{"formula": "Ti2TcHg intermetallic", "sg": "P4/mmm", "xc": "r²SCAN", "negative of the reaction energy for H2 uptake [eV per molecule]": 1.36, "relative mass taken up as H2 in the first step [%]": 0.26}
{"formula": "Sc6Ni2Ru", "sg": "I4/mcm", "xc": "r²SCAN", "remark": "the crystal is unstable", "negative of the reaction energy for H2 uptake [eV per molecule]": 2.35}